Compound; Symmetry; Case; Theory; Remark; Result
anatase TiO2 with 1 Dy for Ti and 1 interstitial H in 16 formula units; -; lowest arrangement found, stress-free, space group Pm, the ideal anatase cell's axes a ≤ b; PBEsol on r2SCAN+rVV10 geometries; this method missed its lab check; "high-frequency dielectric constant along a 6.39; high-frequency relative permittivity ε_∞ in the b direction 6.50; electronic (ion-clamped) permittivity along c 5.95"
Os; P63/mmc; Ir diffusion via vacancies, on Os's site, paired with a vacancy of Os; DFT-r2SCAN; this method missed its lab check on differences between solutes; "E_a for diffusion, equilibrium c_v 6.33 eV; diffusion activation energy at constant vacancy concentration 3.06 eV"
Si3H8* dissociation to SiH3SiHSiH3* + H* on the (100) face of Ni-terminated δ-Ni2Si, axes chosen so that b < a < c, carrying 5.7 Cl per nm²; -; 1.05 nm² cell; r2SCAN+rVV10//rev-vdW-DF2; the same calculation in rev-vdW-DF2 missed its lab check on clean surfaces' barriers; "E_a,rev (from separately adsorbed products) 0.82 eV; apparent activation energy relative to the gas-phase reactant -1.60 eV; E_TS(covered) − E_TS(clean), both relative to the gas phase 1.83 eV"
unsupported (111) nanosheet comprising 6 cationic layers of m-HfO2 (P21/c); -; bare, doped with 2 Gd for Hf and 1 O vacancy per 49 Å² cell, dopants in the outermost cation layer; PBEsol on r2SCAN+rVV10 geometries; the same calculation in r2SCAN+rVV10 missed its lab check; E_seg relative to the slab center (negative favors segregation) -1.042 eV per Gd
the reaction Ti(N(CH3)2)2Cl2* → Ti(N(CH3)2)2Cl* + Cl* on Al-terminated γ-TiAl(110) precovered with 3.7 CH3CH(CH2)CH3 per nm²; -; 1.37 nm² cell; harmonic transition-state theory on rev-vdW-DF2; "this method missed its lab check on clean surfaces' barriers; the surface itself rearranges; the layer rearranges into a higher form than its reference, and a lower one may exist; may include a further rebuilding of the surface; getting through the layer probably has a higher barrier; may be too fast, as any rise to the separated fragments isn't counted"; "log10 of the forward rate constant in s⁻¹ at 200 °C -11.2; log10 of the forward rate constant in s⁻¹ at 300 °C -7.8; log10 of the forward rate constant in s⁻¹ at 400 °C -5.4; log10 of the probability of reaction per impinging gas molecule at 300 °C, provided the layer does not block it -21.3"
(110)-oriented molybdenum with 28.6 × 10¹⁴ hydrogen atoms/cm² added to its bare surface; -; recoil ejection of H from the surface, kick along the outward normal to the H atom, which has 1 H-Mo bond to the surface and is outermost, 0.84 nm² cell at 0 K, one trajectory after a recoil of 2.838 eV; r2SCAN molecular dynamics; -; "outward z-displacement of H at time 2.45 fs 0.53 angstrom; outward z-displacement of H at time 5.79 fs 1.05 angstrom; outward z-displacement of H at time 10.91 fs 1.55 angstrom; outward z-displacement of H at time 18.14 fs 2.02 angstrom; outward z-displacement of H at time 28.68 fs 2.54 angstrom; outward z-displacement of H at time 40.38 fs 3.05 angstrom"
Hf1 N1; Fm-3m; freestanding 0.39-nm-thick (111)-oriented thin film, 3 atomic layers, both faces Hf-terminated; PBEsol on rescaled r2SCAN geometries; not checked against measurements; "energy ΔE above the bulk crystal at T = 0 K with Hf metal as the reservoir for atoms in excess of stoichiometry 0.756 eV per atom; surface energy per nominal area at 0 K (excess atoms referenced to Hf metal) 2.09 J/m2"
Al3 Ru2; I4/mmm; lithium impurity atoms dissolved, rich limits set by the pure elements or spontaneous vacancies, ignoring other compounds; RPBE on r2SCAN geometries; "the same calculation in r2SCAN missed its lab check; this route is in doubt"; "equilibrium activation energy for diffusion by the Ru vacancy mechanism, relative to its most stable site (Ru-rich limit) 6.10 eV; Ru-rich equilibrium activation enthalpy of diffusion via V_Al, with its most stable site as the zero of energy 2.63 eV; Al-rich equilibrium activation enthalpy of diffusion via V_Ru, with its most stable site as the zero of energy 3.31 eV; equilibrium activation energy for diffusion by the Al vacancy mechanism, relative to its most stable site (Al-rich limit) 5.44 eV"
Mo substituting for Cu at the (112)[1-10] symmetric tilt grain boundary in θ-CuAl2; -; one solute atom per 0.83 nm²; DFT-r2SCAN; "not checked against measurements; the fracture surfaces are metastable"; "Rice-Wang embrittlement energy per solute atom, signed negative for embrittlers and positive for cohesion enhancers, solute at its lowest-energy site on either fracture surface 0.15 eV; solute-induced change in work of separation, with the solute at its most stable site on either fracture surface 0.03 J/m2; free-surface segregation energy ΔE_seg^FS in CuAl2, relative to the solute on a substitutional bulk site, for the most stable site on either fracture surface (negative = segregation favored) -1.02 eV"
gaseous SiCl3(hmds)⁺; -; doublet, cation of: (bis(trimethylsilyl)amino)trichlorosilane; ωB97X-D3(BJ); -; "Hirshfeld charge on the central silicon 0.42 e; Hirshfeld charge per Cl atom -0.01 e; Hirshfeld charge on the bis(trimethylsilyl)amido ligand 0.61 e; Hirshfeld-partitioned spin population of the central Si atom 0.04; lowest Hirshfeld atomic spin density among the Cl atoms 0.00; maximum Hirshfeld spin population on a single Cl atom 0.03"
CH3 adsorbed on the N(CH3)2-precovered, Si-terminated C54-TiSi2(111) surface (3.7 N(CH3)2/nm²); -; 1.36 nm² cell; rev-vdW-DF2; -; "net Bader charge of the adsorbate -0.65 e; Δφ on adsorption 0.01 eV; largest harmonic frequency of the adsorbed species 3059 cm⁻¹"
amorphous In-Ga-Zn-O (In:Ga:Zn = 2:1:2); -; "Zn atom (bonded to 4 O; 3.67 Å from the defect) at an O vacancy (charge +2; the missing O was bonded to 1 In, 1 Ga and 2 Zn; nearest metals Ga at 2.1 Å, Zn at 2.4 Å, In at 2.6 Å, Zn at 2.8 Å and In at 3.1 Å)"; DFT-r2SCAN; "such values missed their lab check; a learned potential made the glass; includes a lasting rearrangement of the glass"; "QCC C_Q for Zn-67 23.8 MHz; EFG asymmetry parameter η 0.22"
β-ZrF4(100) with one extra ZrF4 unit; -; ligand transfer F* + BCl3 → Cl* + BFCl2, which hands Cl to the added Zr atom (originally bonded to 6 F), 1.54 nm² cell; rev-vdW-DF2//r2SCAN+rVV10; not checked against measurements; "relative energy of the most stable bound configuration found, referenced to the separated reactants -0.65 eV; reaction energy from the strongest-bound state located to the separated products 0.39 eV"
aqueous conversion of [La(SO4)(H2O)8]⁺ (capped square antiprismatic, singlet, ligand bound by 1 sulfuryl O) to [La(SO4)(H2O)7]⁺ (capped square antiprismatic, singlet, ligand bound by 2 sulfuryl O); -; "balanced by liquid water; ligand, in any protonation state: sulfate"; ωB97M-V/SMD//B3LYP-D4 with 12 explicit outer waters and a learned potential's vibrations; "not checked against measurements; unsure by about 10 kJ/mol"; ΔG⦵ at 25 °C 10.0 kJ mol⁻¹
the reaction CoCp2* → Co(Cp)* + (Cp)* on Co/Si-terminated CoSi(100); -; -; rev-vdW-DF2; this method puts whole depositions too far uphill; reaction energy with each species adsorbed separately -1.90 eV
(0001)-oriented wurtzite ZnO between short-circuited tantalum-terminated TaC(111) electrodes; -; 8 cation planes thick, rock-salt TaC strained to fit the film, single domain, at the interface that the polarization points away from; r2SCAN+rVV10; "not checked against measurements; an interface reacted"; "number of contacts from film O to electrode Ta, normalized by interface area 11.1 per nm²; shortest O(film)–Ta(electrode) distance 2.06 angstrom; average contact length d_avg from oxygen in the film to tantalum in the electrode 2.06 angstrom; number of contacts from film Zn to electrode Ta, normalized by interface area 33.3 per nm²; shortest Zn(film)–Ta(electrode) distance 3.29 angstrom; average contact length d_avg from zinc in the film to tantalum in the electrode 3.29 angstrom"
oxygen vacancy (V_O) in the vicinity of the Al2SiO5/GaN(0001) interface; -; 3.7 Å into the amorphous Al2SiO5 from interface 2, the N face, (000-1), of GaN against Al2SiO5, at a site bonded to 1 Al + 1 Si; DFT-HSE06; "one site in one model; includes a wider rearrangement of the stack; not converged with the cell's size; a lower structure may be missing; this method missed its lab check"; "thermodynamic charge transition level ε(+2/0) referenced to the GaN valence band maximum 3.19 eV; CTL (+2/0) depth below the GaN CBM 0.02 eV; +2/0 CTL referenced to the VBM of amorphous Al2SiO5 4.08 eV; energy from the +2/0 transition level up to the amorphous Al2SiO5 CBM 1.63 eV"
zinc-blende GaP; F-43m; Pt on Ga's site, net spin 2 μB at charge +1 and 3 μB at charge 0; HISS; "the spin is unsure; such values missed their lab check"; "vertical PL energy, conduction band electron captured by the defect at q = +1 2.06 eV; Franck-Condon photoionization energy for electron release from charge 0 2.37 eV; classical (Franck-Condon) emission energy for radiative hole capture at charge 0 0.17 eV; vertical absorption energy for exciting a valence band electron to the defect at charge +1 0.48 eV"
gaseous TaClBr4; -; name: tetrabromochlorotantalum; CCSD(T)//ωB97X-D3(BJ); not checked against measurements; "vertical ionization energy 10.19 eV; adiabatic ionization energy (rearranged cation) 9.38 eV; electron affinity at the fixed neutral geometry 2.47 eV; adiabatic electron affinity EA_ad 2.80 eV; first VDE of the corresponding monoanion 2.92 eV"
AbBcA BaCcB to AbBcA CbAaC sliding transition in a bilayer of α-In2Se3-type Al2Se3 with the fourfold sides outward; -; sites lettered from the bottom, anions in capitals; optB86b-vdW; "not checked against measurements; sensitive to the choice of valence shells"; "interlayer binding energy per unit area 19.90 meV/Å^2; τ_max for interlayer sliding 287 MPa"
product complex of the gas-phase protolysis Ru(C2H5)Cp(CO)2 + PH3 → Ru(C2H5)(PH2)(CO)2 + CpH; -; singlet; ωB97X-D3(BJ); -; "distance between the Ru and C atoms whose bond is broken in the reaction 2.30 angstrom; Ru-C Mayer bond order (bond broken by the reaction) 0.97; distance between the H and P atoms whose bond is broken in the reaction 3.25 angstrom; H-P Mayer bond order (bond broken by the reaction) 0.00; d(Ru–P) for the bond formed by the reaction 2.41 angstrom; MBO(Ru–P) for the bond formed during the reaction 0.93"
diffusion of the pair of substitutional Si and a vacancy on Al sites along the Σ3 (112)[1-10] symmetric tilt grain boundary in L12 Al3Sc; -; -; DFT-PBEsol; not checked against measurements; "ΔE_m ([1-10]) 1.35 eV; ΔE_m ([11-1]) 1.58 eV; lowest-direction migration energy relative to bulk 0.29 eV; migration barrier in the easiest direction minus the bulk's, plus the segregation energy -0.56 eV"
HBr adsorbed on Al-terminated D023-ZrAl3(110); -; -; rev-vdW-DF2; this method missed its lab check; energy of adsorption (negative = exothermic) -0.31 eV
bare monoclinic ZrO2(001); -; "C atom (in C5H7O2; bonded to 3 H and C; one of 2 alike) of reacted acetylacetone (enol) (split into C5H7O2 (on Zr) and H (on O)), coverage 0.93 per nm²"; PBEsol ΔSCF on r2SCAN+rVV10 geometries; "not checked against measurements; the surface is metastable, as it has a lower form; other products may be lower"; C 1s binding energy shift referenced to gas-phase 2,4-pentanedione (C bonded to 3 H and C), mean over 2 such atoms -0.29 eV